Formula & Symmetry & Theory & Remark & Formation energy per atom [eV/atom] \\
\hline
InCu₆Ag & #187 & r2SCAN & - & 0.04 \\
ZnCdMg₂O₄ & #99 & PBEsol & - & -1.92 \\
GaIn₃P₃Sb & #160 & PBEsol & - & -0.19 \\
La₂Zn₂GeSn & #187 & HSE06 & doubtful: it includes the strain energy of another functional's geometry & -0.74 \\